crystal  functional  activation barrier from the separately adsorbed reactants [eV]
surface reaction N2H4(ads) + F(ads) → NH2NH(ads) + HF(ads) on Mo(321)  RPBE//rev-vdW-DF2  1.27